Crystal & Symmetry & Case & Method & Remark & Result & experiment \\
\hline
Cd$_{3}$Al$_{3}$Sb$_{3}$SO$_{2}$ & Cm & - & SevenNet-l3i5 (machine-learned potential) & without LO-TO splitting & highest-frequency Γ mode without LO–TO splitting 619 cm⁻¹ & - \\
Hf$_{2}$Ta$_{2}$Al$_{3}$ & P6/mmm & - & PET-OMat-S (machine-learned potential) & - & bulk elastic modulus 140 GPa & - \\
NbAuIn2 & P4/mmm & - & HSE06 & - & calculated energy gap 0.00 eV & - \\
SrLa2Se2F4 & I4/mmm & - & PBEsol & - & bulk elastic modulus 85 GPa & - \\
BaSbBiO$_{6}$ & P312 & - & PBEsol & - & volume per atom 16.5 Å3/atom & - \\
K$_{3}$O$_{6}$RbSSe & No. 156 & - & HSE06 & doubtful: it includes the strain energy of another functional's geometry & energy of mixing ΔE$_{mix}$ (reference states: K$_{4}$SeSO$_{6}$ and Rb$_{4}$SeSO$_{6}$, both in space group P3m1) 20.39 meV/atom & - \\
Pt$_{6}$SnPb$_{5}$ & R32 & - & PBEsol & - & longitudinal sound velocity v$_{l}$ (polycrystalline) 3.311 km/s; shear sound speed (polycrystalline) 1.518 km/s; θ$_{D}$^el 182.9 K & - \\
Ga$_{3}$BP$_{4}$ & P$\bar{4}$m2 & - & PBEsol & - & ΔH$_{f}$ -0.25 eV atom⁻¹ & - \\
Cu$_{3}$TaS$_{3}$Te & R3m & +1.12% shear strain between [0001] and [1-100] & PBEsol & without LO-TO splitting & highest-frequency Γ mode without LO–TO splitting 411 cm⁻¹ & - \\
SrCa$_{2}$PbTeSe$_{3}$ & Pm & - & evGW0@r2SCAN & - & calculated energy gap 3.22 eV & - \\
Cu & - & +2% uniaxial strain along [110] & PBEsol & - & average DOS within approximately ±0.2 eV of the Fermi level 0.300 states/eV per atom; mean Fermi velocity ⟨v$_{F}$⟩ 10.83 10⁵ m/s; unscreened plasma energy averaged over polarisation directions 9.034 eV; ⟨ρλ⟩ (orientational average) 6.552 10⁻¹⁶ Ω m²; total energy per atom referenced to zero strain 1.939 meV/atom; uniaxial stress σ (positive in tension) 2.724 GPa & unstrained Cu (Fm-3m): plasma energy = 8.76 eV (Drude fit to optical data) \\
YMo$_{2}$Al$_{4}$ & I4/mmm & - & r2SCAN & - & electron-phonon resistivity at 300 K 23.3 micro-ohm cm & - \\